Q³ α-cristobalite SiO2(101) surface (4.9 SiOH nm⁻²), band of the O-H stretch of hydrogen-bonded OH bonded to Si (the higher in wavenumber of 2 such; one mode per cell) at the reacting site after the step O-H* + SiMe3(NEt2) → O-SiMe2(NEt2)* + CH4, in-plane cell area of 1.6 nm²
functional: rev-vdW-DF2
remark: not checked against measurements; the product may have lower forms
integrated IR absorption intensity per cell, polarised along the surface normal: 1.1 km/mol